{"formula": "Si substituting for C close to the interface between SiO2 and 4H-SiC(11-20)", "case": "6.8 Å into the 4H-SiC from interface 2, at a site bonded to 4 Si", "xc": "HSE06", "remark": "one site in one model", "net spin moment of the cell at charge 0 [μB]": 0.00, "d(Si–Si), shortest bond of the Si atom, q = 0 [Å]": 2.15, "IAO charge of the Si atom, charge state 0 [e]": -0.27}
{"formula": "oxygen interstitial close to the amorphous Al2O3/amorphous InGa3Zn2O8 interface", "case": "2.9 Å into the amorphous Al2O3 from interface 2, bonded to 4 Al at charge +2, bonded to 3 Al at charge -2", "xc": "HSE06", "remark": "one site in one model", "net spin moment of the cell at charge -1 [μB]": 1, "distance from the O atom to its nearest bonded neighbor, Al, in the -1 charge state [Å]": 1.762, "IAO charge of the O atom, charge state -1 [e]": -0.62, "max. Hirshfeld spin per atom (O, q = -1) [μB]": 0.58}
{"formula": "N vacancy near the interface of a Si3N4 layer on the polar faces of GaN", "case": "3.3 Å into the GaN from interface 2, the N face, (000-1), of GaN against Si3N4, at a site bonded to 4 Ga", "xc": "HSE06", "remark": "one site in one model", "net spin moment of the cell at charge -1 [μB]": 0.00, "shortest Ga–Ga internuclear distance across the vacancy with defect charge q = -1 [Å]": 2.76}
{"formula": "H interstitial near the Al2O3/GaN(0001) interface", "case": "5.1 Å into the GaN from interface 2, the N face, (000-1), of GaN against Al2O3, bonded to 1 N at charge +1, bonded to 3 Ga at charge -1", "xc": "HSE06", "remark": "one site in one model", "net spin moment of the cell at charge -1 [μB]": 0.00, "distance from the H atom to its nearest bonded neighbor, Ga, in the -1 charge state [Å]": 1.774, "IAO charge of the H atom, charge state -1 [e]": -0.24}
{"formula": "V_O with 2 added H near the a-HfO2/a-In3GaZn2O8 interface", "case": "0.5 Å into the amorphous In3GaZn2O8 from interface 2", "xc": "HSE06", "remark": "one site in one model; the passivant doesn't stay bonded at the defect; the defect moves or rebonds away from this site; its depth differs with its charge", "net spin moment of the cell at charge +4 [μB]": 0.00}
{"formula": "N on Se's site in free-standing monolayer WSe2 (2H) under 4% biaxial tension", "xc": "HSE06", "remark": "such sites, shapes and spins missed their lab check", "total spin moment, charge state -1 [μB]": 0.0, "nearest-neighbour N–W distance in charge state -1 [Å]": 2.02, "net Bader charge of N in the -1 charge state [e]": -1.34}
{"formula": "silicon dangling bond with back bonds to two silicon atoms and one oxygen atom near the interface of HfO2/nitrided SiO2 on (001) silicon", "case": "0.4 Å into the Si from interface 4, the lower (001) face of Si against SiO2", "xc": "HSE06", "remark": "one site in one model", "net spin moment of the cell at charge 0 [μB]": 1, "distance from the Si atom to its nearest bonded neighbor, O, in the 0 charge state [Å]": 1.657, "IAO charge of the Si atom, charge state 0 [e]": 0.53, "max. Hirshfeld spin per atom (Si, q = 0) [μB]": 0.59}
{"formula": "hydrogen interstitial close to the amorphous HfO2/amorphous InGaZn4O7 interface", "case": "6.4 Å into the amorphous InGaZn4O7 from interface 2, bonded to 1 O at charge +1, bonded to 1 Ga at charge -1", "xc": "HSE06", "remark": "one site in one model", "net spin moment of the cell at charge +1 [μB]": 0.00, "distance from the H atom to its nearest bonded neighbor, O, in the +1 charge state [Å]": 0.967, "IAO charge of the H atom, charge state +1 [e]": 0.36}
{"formula": "an O vacancy near the interface of amorphous Al2O3 on β-Ga2O3(-201)", "case": "4.4 Å into the amorphous Al2O3 from interface 2, at a site bonded to 3 Al", "xc": "HSE06", "remark": "one site in one model", "net spin moment of the cell at charge +2 [μB]": 0.00, "shortest Al–Al internuclear distance across the vacancy with defect charge q = +2 [Å]": 3.02}
{"formula": "O vacancy close to the Ge(001)/GeO2 interface", "case": "0.8 Å into the Ge from interface 2, at a site bonded to 2 Ge", "xc": "HSE06", "remark": "one site in one model", "net spin moment of the cell at charge 0 [μB]": 0.00, "shortest Ge–Ge internuclear distance across the vacancy with defect charge q = 0 [Å]": 2.67}
{"formula": "Si₂Ge-back-bonded Ge dangling bond near the interface of SiO2 with strain-free Si0.5Ge0.5(001)", "case": "1.4 Å into the Si0.5Ge0.5 from interface 1", "xc": "HSE06", "remark": "one site in one model", "net spin moment of the cell at charge 0 [μB]": 1, "distance from the Ge atom to its nearest bonded neighbor, Si, in the 0 charge state [Å]": 2.366, "IAO charge of the Ge atom, charge state 0 [e]": -0.04, "max. Hirshfeld spin per atom (Ge, q = 0) [μB]": 0.52}
{"formula": "an O vacancy with added NH near the interface of amorphous Al2O3 on amorphous InGaZnO4", "case": "0.2 Å into the amorphous InGaZnO4 from interface 1", "xc": "HSE06", "remark": "one site in one model", "net spin moment of the cell at charge +2 [μB]": 0.00}
{"formula": "V_O with added N near the a-SiO2/a-InGaZnO4 interface", "case": "2.2 Å into the amorphous InGaZnO4 from interface 1", "xc": "HSE06", "remark": "one site in one model", "net spin moment of the cell at charge -1 [μB]": 0.00, "distance from the N atom to its nearest bonded neighbor, Ga, in the -1 charge state [Å]": 1.85, "IAO charge of the N atom, charge state -1 [e]": -1.09}
{"formula": "an O vacancy with added NH near the interface of amorphous Al2O3 on amorphous InGaZn4O7", "case": "0.2 Å into the amorphous Al2O3 from interface 1", "xc": "HSE06", "remark": "one site in one model; the passivant doesn't stay bonded at the defect", "net spin moment of the cell at charge -2 [μB]": 0.00}
{"formula": "V_O + 2H near the interface of a-Al2O3 on bixbyite In2O3(001)", "case": "2.4 Å into the bixbyite In2O3 from interface 1", "xc": "HSE06", "remark": "one site in one model; the passivant doesn't stay bonded at the defect; its depth differs with its charge", "net spin moment of the cell at charge +4 [μB]": 0.00}
{"formula": "substitutional Cu on the Hf site in freestanding 1T-HfS2 monolayer", "xc": "HSE06", "remark": "such sites, shapes and spins missed their lab check", "total spin moment, charge state -2 [μB]": 1}
{"formula": "single Cu impurity atom in glassy SiOₓ with x = 1.5", "case": "charge +1, mean over cells", "xc": "r²SCAN", "remark": "the glass is a bond-switching model", "total spin moment at the initial state (IS) of the hop [μB]": 0, "d_min(Cu–X), X = any atom, migration initial state [Å]": 1.98, "host strain energy at the start of the migration path [eV]": 0.55}
{"formula": "substitutional P on the Sn site in freestanding 1T-SnS2 monolayer", "xc": "HSE06", "remark": "such sites, shapes and spins missed their lab check", "total spin moment, charge state 0 [μB]": 1, "nearest-neighbour P–S distance in charge state 0 [Å]": 2.38, "net Bader charge of P in the 0 charge state [e]": 0.93, "total spin moment, charge state -1 [μB]": 0.0, "nearest-neighbour P–S distance in charge state -1 [Å]": 2.23, "net Bader charge of P in the -1 charge state [e]": 0.88}
{"formula": "vacancy of S beside a vacancy of S in the same plane in free-standing monolayer WSSe (Janus 2H)", "xc": "HSE06", "remark": "such sites, shapes and spins missed their lab check", "total spin moment, charge state +1 [μB]": 1, "total spin moment, charge state 0 [μB]": 0.0, "total spin moment, charge state -1 [μB]": 1}
{"formula": "adjacent Se vacancies on opposite sides of the layer in free-standing monolayer 1T-PtSe2", "xc": "HSE06", "remark": "such sites, shapes and spins missed their lab check", "total spin moment, charge state +2 [μB]": 0.0, "total spin moment, charge state +1 [μB]": 1, "total spin moment, charge state -1 [μB]": 1}
{"formula": "O vacancy with added 2 H near the interface of orthorhombic Hf0.5Zr0.5O2(100) on amorphous SiO2", "case": "0.3 Å into the orthorhombic Hf0.5Zr0.5O2 from interface 1", "xc": "HSE06", "remark": "one site in one model; the passivant doesn't stay bonded at the defect", "net spin moment of the cell at charge +4 [μB]": 0.00}
{"formula": "interstitial Si atom in the vicinity of the SiO2/Si3N4 interface", "case": "6.6 Å into the amorphous Si3N4 from interface 2, bonded to 4 N at charge +4, bonded to 1 H + 2 N + 1 Si at charge -2", "xc": "HSE06", "remark": "one site in one model; the defect moves or rebonds away from this site", "net spin moment of the cell at charge +3 [μB]": 1, "distance from the Si atom to its nearest bonded neighbor, N, in the +3 charge state [Å]": 1.711, "IAO charge of the Si atom, charge state +3 [e]": 1.19, "max. Hirshfeld spin per atom (Si, q = +3) [μB]": 0.45}
{"formula": "an N vacancy near the interface of Si3N4 on Si(001)", "case": "2.4 Å into the amorphous Si3N4 from interface 1, at a site bonded to 3 Si", "xc": "HSE06", "remark": "one site in one model", "net spin moment of the cell at charge +1 [μB]": 0.00, "shortest Si–Si internuclear distance across the vacancy with defect charge q = +1 [Å]": 2.33}
{"formula": "Bi substitutional at the In site of freestanding single-layer InSe", "xc": "HSE06", "remark": "such sites, shapes and spins missed their lab check", "total spin moment, charge state +2 [μB]": 0.0, "nearest-neighbour Bi–Se distance in charge state +2 [Å]": 2.67, "net Bader charge of Bi in the +2 charge state [e]": 0.87, "total spin moment, charge state +1 [μB]": 1, "nearest-neighbour Bi–Se distance in charge state +1 [Å]": 2.73, "net Bader charge of Bi in the +1 charge state [e]": 0.79}